Within HSE06@PBE, a zincblende carborundum(110) slab (10.8 Å layer with hydrogen surface passivation) is found to have an ionization potential of 5.67 eV.

The (010) surface plane of orthorhombic Hg2ZnTe3 (mercury zinc telluride) (space group Imm2) (film thickness 20.6 Å) was studied in DFT (r2SCAN), where its ionization potential equals 5.16 eV.